First-principles data

When a Si atom (bonded to 4 O at 1.62 to 1.64 Å; 2.8 Å from the defect's centre; 3.7 Å into the amorphous SiO2 from the other interface) at an O vacancy (charge +2; 5.1 Å into the amorphous SiO2 from the interface) in a stack of SiO$_{2}$ film on Si$_{3}$N$_{4}$ is calculated with HSE06 (remark: one small model of the interface), the ground-state intrinsic atomic orbital charge q$_{IAO}$ of Si is 1.84 e.

We ran HSE06 on a Si atom (bonded to 2 O at 1.65 to 1.66 Å, 1 C at 1.89 Å and 1 Si at 2.33 Å; 1.6 Å from the defect's centre; 0.7 Å into the amorphous SiO2 from the interface) at an O vacancy (charge 0; 2.0 Å into the amorphous SiO2 from the interface) in a stack of SiO$_{2}$/4H-SiC(11$\bar{2}$0) (remark: one small model of the interface) and found that its ground-state intrinsic atomic orbital charge q$_{IAO}$ of Si is 1.13 e.